| compound | space group | theory | volume per atom [Å^3/atom] |
|---|---|---|---|
| TaSTe | F-43m | PBEsol | 24 |